{"compound": "IrB", "space_group": "P63/mmc", "method": "DFT (PBEsol)", "DOS within ~0.2 eV of EF [states/eV per atom]": 0.144, "direction-averaged Drude plasma frequency [eV]": 4.698, "intraband plasma energy for polarisation parallel to the basal plane [eV]": 4.498, "c-axis unscreened plasma energy [eV]": 5.074, "directionally averaged resistivity–mean free path product [10⁻¹⁶ Ω m²]": 19.72, "in-plane ρλ product [10⁻¹⁶ Ω m²]": 25.58}
{"compound": "V4C2PS", "space_group": "#187", "method": "DFT (LDA)", "DOS within ~0.2 eV of EF [states/eV per atom]": 0.573}
{"compound": "PdAu2InSb2", "space_group": "#115", "method": "DFT (r2SCAN)", "DOS within ~0.2 eV of EF [states/eV per atom]": 0.457, "direction-averaged Drude plasma frequency [eV]": 4.399, "intraband plasma energy for polarisation parallel to the basal plane [eV]": 4.507, "c-axis unscreened plasma energy [eV]": 4.174, "directionally averaged resistivity–mean free path product [10⁻¹⁶ Ω m²]": 17.30, "in-plane ρλ product [10⁻¹⁶ Ω m²]": 16.35}
{"compound": "LaSc2Ga3", "space_group": "#123", "method": "DFT (r2SCAN)", "DOS within ~0.2 eV of EF [states/eV per atom]": 0.453}
{"compound": "Mn2FeSi", "space_group": "#216", "method": "DFT (PBEsol)", "remark": "not the ground state; doubtful", "DOS within ~0.2 eV of EF [states/eV per atom]": 0.379, "average vF [10⁵ m/s]": 1.560, "spin polarisation near the Fermi level [%]": 59.51, "shear modulus (VRH average) [GPa]": 145.5, "VRH Young's modulus [GPa]": 366.9, "elastic constant C11 [GPa]": 391.9}
{"compound": "Ti2TaVGe2", "space_group": "#115", "method": "hybrid DFT (HSE06)", "DOS within ~0.2 eV of EF [states/eV per atom]": 0.455}
{"compound": "Mg2La3Ga", "space_group": "#65", "method": "hybrid DFT (HSE06)", "DOS within ~0.2 eV of EF [states/eV per atom]": 0.798}
{"compound": "Ti3Ga", "space_group": "#223", "method": "AM05", "DOS within ~0.2 eV of EF [states/eV per atom]": 1.211}
{"compound": "Mn2PtGe", "space_group": "#123", "system": "under uniaxial strain of -3.6% in the [100] direction", "method": "optB86b-vdW+SOC", "DOS within ~0.2 eV of EF [states/eV per atom]": 0.796, "largest local spin magnetic moment μ_spin [μ_B]": 3.059, "largest orbital moment magnitude on any atom [μ_B]": 0.038}
{"compound": "NiIn2", "space_group": "#123", "method": "DFT (PBEsol)", "DOS within ~0.2 eV of EF [states/eV per atom]": 0.518, "average vF [10⁵ m/s]": 7.326, "shear modulus (VRH average) [GPa]": 41.89, "VRH Young's modulus [GPa]": 109.2, "elastic constant C11 [GPa]": 157.2, "elastic constant C12 [GPa]": 41.59}
{"compound": "phi-AgIn2", "space_group": "#140", "system": "(001) plane strained biaxially by -2%", "method": "LDA (VWN)", "DOS within ~0.2 eV of EF [states/eV per atom]": 0.385}
{"compound": "Sr2Li2CoO2S2", "space_group": "#139", "system": "under uniaxial strain of -0.75% in the [001] direction", "method": "OFR2", "DOS within ~0.2 eV of EF [states/eV per atom]": 0.253, "spin polarisation near the Fermi level [%]": -61.65, "largest local spin magnetic moment μ_spin [μ_B]": 1.337}
{"compound": "NbTa2Mo", "space_group": "F-43m", "system": "on the lattice of NbW2Mo", "method": "rSCAN", "DOS within ~0.2 eV of EF [states/eV per atom]": 0.969}
{"compound": "Nb2V3Al", "space_group": "R-3m", "system": "-1.2% biaxial strain in the (11-20) plane", "method": "r2SCAN+SOC", "DOS within ~0.2 eV of EF [states/eV per atom]": 0.995, "strain energy [meV atom⁻¹]": 3.529, "average of the two in-plane principal stresses (tension taken as positive) [GPa]": -3.227}
{"compound": "Ca3La2", "space_group": "#166", "system": "under 6 GPa pressure", "method": "DFT (PBEsol)", "DOS within ~0.2 eV of EF [states/eV per atom]": 1.371}
{"compound": "NbAu2", "space_group": "I4/mmm", "method": "vdW-DF3-opt1", "DOS within ~0.2 eV of EF [states/eV per atom]": 0.740, "average vF [10⁵ m/s]": 3.439}
{"compound": "ScAlGe", "space_group": "#189", "method": "rSCAN", "DOS within ~0.2 eV of EF [states/eV per atom]": 0.395}
{"compound": "YRu2GeAs", "space_group": "#107", "method": "SG4", "DOS within ~0.2 eV of EF [states/eV per atom]": 0.365}
{"compound": "MnRh2", "space_group": "#12", "method": "r2SCAN+rVV10", "remark": "not the ground state", "DOS within ~0.2 eV of EF [states/eV per atom]": 1.021, "spin polarisation near the Fermi level [%]": 41.37, "largest local spin magnetic moment μ_spin [μ_B]": 3.825}
{"compound": "SrRhF6", "space_group": "#148", "method": "DFT (PBEsol)", "DOS within ~0.2 eV of EF [states/eV per atom]": 0.959, "spin polarisation near the Fermi level [%]": -98.85, "largest local spin magnetic moment μ_spin [μ_B]": 0.592}
{"compound": "BaSrZn", "space_group": "#216", "method": "HISS", "DOS within ~0.2 eV of EF [states/eV per atom]": 1.332, "average vF [10⁵ m/s]": 2.938, "elastic constant C11 [GPa]": 24.65, "elastic constant C12 [GPa]": 9.00, "elastic constant C44 [GPa]": -0.08}
{"compound": "TaInS2", "space_group": "#187", "system": "under uniaxial strain of +1.2% in the [0001] direction", "method": "DFT (r2SCAN)", "DOS within ~0.2 eV of EF [states/eV per atom]": 0.352, "average vF [10⁵ m/s]": 5.390, "direction-averaged Drude plasma frequency [eV]": 3.875, "intraband plasma energy for polarisation parallel to the basal plane [eV]": 4.265, "c-axis unscreened plasma energy [eV]": 2.943, "directionally averaged resistivity–mean free path product [10⁻¹⁶ Ω m²]": 21.15}
{"compound": "ScTiV2P2", "space_group": "#107", "method": "OFR2", "DOS within ~0.2 eV of EF [states/eV per atom]": 0.383}
{"compound": "ScZrW4", "space_group": "#216", "system": "-2.25% (111) biaxial strain, out-of-plane dimension fixed", "method": "r2SCAN+SOC", "DOS within ~0.2 eV of EF [states/eV per atom]": 0.576, "strain energy [meV atom⁻¹]": 29.42, "average of the two in-plane principal stresses (tension taken as positive) [GPa]": -11.93}
{"compound": "SnGe2C", "space_group": "R3m", "system": "at 4 GPa", "method": "hybrid DFT (HSE06)", "DOS within ~0.2 eV of EF [states/eV per atom]": 0.017}
{"compound": "V3Fe5", "space_group": "#155", "system": "using the Mn3Fe5 cell parameters", "method": "r2SCAN+rVV10", "remark": "doubtful", "DOS within ~0.2 eV of EF [states/eV per atom]": 0.567, "spin polarisation near the Fermi level [%]": -12.90, "largest local spin magnetic moment μ_spin [μ_B]": 2.586}
{"compound": "TiRuNiAl", "space_group": "#216", "method": "SCAN", "DOS within ~0.2 eV of EF [states/eV per atom]": 0.693, "average vF [10⁵ m/s]": 3.474}
{"compound": "Cu2PbTe3", "space_group": "#44", "system": "using the Cu2SnTe3 cell parameters", "method": "optPBE-vdW", "DOS within ~0.2 eV of EF [states/eV per atom]": 0.613}
{"compound": "Lu5C", "space_group": "R-3m", "system": "on the lattice of Sc5C", "method": "SG4", "DOS within ~0.2 eV of EF [states/eV per atom]": 0.919}
{"compound": "Mg2LiAg", "space_group": "Fm-3m", "system": "on the lattice of Mg2PtAg", "method": "DFT (r2SCAN)", "DOS within ~0.2 eV of EF [states/eV per atom]": 0.305, "average vF [10⁵ m/s]": 11.01, "direction-averaged Drude plasma frequency [eV]": 7.916, "directionally averaged resistivity–mean free path product [10⁻¹⁶ Ω m²]": 9.156}
{"compound": "Hf3CN2", "space_group": "#71", "method": "DFT (PBEsol)", "DOS within ~0.2 eV of EF [states/eV per atom]": 0.257, "shear modulus (VRH average) [GPa]": 187.3, "VRH Young's modulus [GPa]": 457.0, "polycrystalline Poisson's ratio ν (Hill average)": 0.220, "polycrystalline longitudinal sound velocity [km s⁻¹]": 6.188, "isotropic aggregate VS [km s⁻¹]": 3.709}
{"compound": "Ti2HfBi", "space_group": "P4/mmm", "system": "on the lattice of Ti2TaBi", "method": "DFT (PBEsol)", "DOS within ~0.2 eV of EF [states/eV per atom]": 1.104, "average vF [10⁵ m/s]": 2.343}